First-principles data

With SCAN, we obtain for In$_2$AlScO$_6$ (space group Cm, no. 8) a V/N of 11.8 Å³ per atom.
With DFT-LDA, we obtain for a (10-10) film of AlAs (about 14 Å thick, with Sb for the outermost As) an ionization energy of 4.63 eV.
With GGA-PBEsol, we obtain for a neutral Ta-on-Nb antisite defect in NbTaY$_2$O$_8$ (space group C2, no. 5) (vs. pure elements, 48 atoms/cell) a defect formation energy of -0.52 eV.
With PET-OMat-S (machine-learned potential), we obtain for a (0 1 0)-oriented surface of Zn$_2$BeS$_2$Te (space group Imm2, no. 44) (slab thickness = 3.9 Å) a surface formation energy of 0.26 J/m2.
With DFT-LDA, we obtain for a neutral Ga vacancy in cubic gallium monophosphide (32-site supercell, μ_Ga at the Ga-rich limit) a defect formation energy of 4.42 eV.
Calculations on Cu3NbSe3S (space group R3m) with GGA-PBE yield an average electronic part of the relative permittivity of 7.105 and an isotropically averaged refractive index n(λ → ∞) of 2.666.
With revPBE+D3(BJ), we obtain for a (1 0 0)-oriented surface of Sn$_4$CuAu$_3$ (space group C2/m, no. 12) (slab thickness = 10.8 Å) (remark: doubtful: it includes the strain energy of another functional's geometry) a surface formation energy of 1.49 J/m2.
Calculations on NbTaLiNaO$_6$ (space group R3, no. 146) with GGA-PBE yield a bulk elastic modulus of 102 GPa.